Mg segregated at the Σ5 (210)[001] symmetric tilt grain boundary in fcc Ir, most stable site, one solute atom per 0.83 nm² by r2SCAN meta-GGA => shortest Mg-Ir distance from the solute 2.84 Å, Bader charge of the Mg solute 1.65 e, Voronoi volume of the Mg solute 17.5 Å³